A surface Al atom (bonded to 6 Ni and 3 Al, and to Cl of the adsorbate; 0.1 Å above the adsorbate-free surface's top heavy atom; one of 4 alike) beside intact adsorbed TiCl4 on bare (110) face of NiAl (θ = 1.08 nm⁻²) was studied in RPBE ΔSCF on r²SCAN+rVV10 geometries (remark: its lab check passed, but had no case like this; its calibration, in a metal, may not carry over), where its Al 2p3/2 BE (vs. E_F, one-point calibration to experiment) equals 72.87 eV.
Within transition-state theory on r²SCAN+rVV10, the reaction SnH3* → SnH* + H2(g) (elimination from an adsorbed fragment; the group's H leaves with one of its own H atoms) at the two atoms of one dimer (Ge-SnH3 and Ge-H) on otherwise H-covered Si(001)-2×1 (2.36 nm² cell) (remark: not checked against measurements; a higher saddle may lie on the way; the surface rearranged as it relaxed) is found to have a log k (base 10, s⁻¹), 400 °C of 3.2, a log k (base 10, s⁻¹), 600 °C of 5.4, a log k (base 10, s⁻¹), 800 °C of 6.7 and a log k (base 10, s⁻¹), 1000 °C of 7.7.
Within LDA + Kubo-Greenwood on PBEsol geometries, Si randomly substituted for Ti in titanium carbide (TiC) [Fm-3m, no. 225] (2.9 defects per 100 lattice sites, i.e. 6% of the Ti sublattice, static lattice, directionally averaged) (remark: not checked against measurements; over 15% unsure, as the sampled cells differ; the extrapolation to zero broadening is over 20% unsure; unreliable and perhaps mostly an artifact, as the method gives even the perfect crystal a sizable resistivity; functionals differ widely on it) is found to have a residual electrical resistivity of 19.9 μΩ-cm and a concentration-normalised residual resistivity of the defects of 6.9 μΩ cm per % of sites.
a free-standing (111) slab of polar orthorhombic (Pca21) HfO2 with 3 cation layers (P ∥ c, F⁻(ads) on the P+ face and substitutional F_O on the P− face, 1 of each per 45 Å² cell) was studied in r²SCAN+rVV10 (remark: not checked against measurements), where its avg. F bond length (F CN = 2, negative polar face) equals 2.16 angstrom, its average partial charge (Bader) of F with cation coordination number 2 at the negative polar surface equals -0.78 e, its avg. O bond length (O CN = 2, negative polar face) equals 1.99 angstrom, its average partial charge (Bader) of O with cation coordination number 2 at the negative polar surface equals -1.27 e, its avg. O bond length (O CN = 3, negative polar face) equals 2.14 angstrom and its average partial charge (Bader) of O with cation coordination number 3 at the negative polar surface equals -1.33 e.
Within DFT (LDA), perovskite CaTiO3 ((001) film at -3% biaxial strain, space group Pm, pseudocubic axes a ≤ b) (remark: not checked against measurements; the cell is polar, so this may be a frozen ferroelectric's response) is found to have an ionic contribution to the polarization based on formal charges of 16.6 μC/cm².
the gas-phase reaction Si(NEt2)(OMe)3 → Si(OMe)3 + NEt2 was studied in r²SCAN-D4//PBE0-D3(BJ) (remark: not checked against measurements), where its bond-breaking enthalpy at 298 K equals 385.1 kJ/mol.
Within PBE0-D3(BJ)//ωB97X-D3(BJ), the gas-phase dissociative electron attachment e⁻ + MoCp2(NH2) → MoCp(NH2) + Cp⁻ (remark: not checked against measurements) is found to have a reaction threshold energy from thermochemistry at 0 K of 1.66 eV.
Within HSE06 on r²SCAN+rVV10 geometries, tetragonal (P42/nmc) ZrO2:Sc with Sc at a cation-site fraction of 6.25% and compensating V_O at an O-site fraction of 1.56% (lattice-matched to the polar phase's (111) plane under +1% biaxial strain, own minimum-energy orientation, cation disorder from a single Zr30Sc2O63 SQS) (remark: the same calculation in r2SCAN+rVV10 missed its lab check) is found to have a ΔE vs. polar Pca21 film of 17.8 meV per formula unit.
Within transition-state theory on r²SCAN+rVV10, the reaction [C7H17NO2Si]H* + MoCl5 → [C7H17NO2Si]MoCl4* + HCl at a full inhibitor layer of (3-aminopropyl)triethoxysilane (bound by APTES + H* → SiC7H18NO2* + C2H6O; 1.4 per nm²), less one molecule per cell, on amorphous SiO2 with 4.1 OH/nm² (10 Pa gas pressure, 1.45 nm² cell) (remark: not checked against measurements; an unconfirmed saddle; one patch of a glass that a learned potential made; the separated products may be too high; the slab has a lower form; with estimated vibrations) is found to have a log10 of the net rate per site in s⁻¹ at 250 °C, ignoring competing reactions of -1.4, a log10 of the net rate per site in s⁻¹ at 400 °C, ignoring competing reactions of -0.9 and a log10 of the net rate per site in s⁻¹ at 550 °C, ignoring competing reactions of -0.9.
Within r²SCAN+rVV10//rev-vdW-DF2, formation of TiF3* and C2H6* from Ti(C2H5)F3* and H* on Al-terminated γ-TiAl(110) (remark: the same calculation in rev-vdW-DF2 missed its lab check; a much lower path may exist; the slab's lower magnetic state isn't used) is found to have an E_a relative to separately adsorbed reactants of 1.33 eV.
Within harmonic transition-state theory on rev-vdW-DF2, splitting of chemisorbed CH3CC into adsorbed CH2CC and a hydrogen adatom on Si-terminated CoSi2(111) (remark: this method missed its lab check on barriers) is found to have a log10 of the forward rate constant in s⁻¹ at 200 °C of -2.1, a log10 of the forward rate constant in s⁻¹ at 300 °C of 0.5, a log10 of the forward rate constant in s⁻¹ at 400 °C of 2.3 and a log10 of the backward rate constant in site⁻¹ s⁻¹ at 300 °C and unit coverages of 3.7.
Within detailed balance with unit sticking on RPBE//rev-vdW-DF2, MoOI2 on Si-terminated Mo3Si(110) (remark: the same calculation in rev-vdW-DF2 missed its lab check on binding energies) is found to have a log10 of the desorption rate constant in s⁻¹ at 200 °C of -9.8, a log10 of the desorption rate constant in s⁻¹ at 300 °C of -4.8 and a log10 of the desorption rate constant in s⁻¹ at 400 °C of -1.3.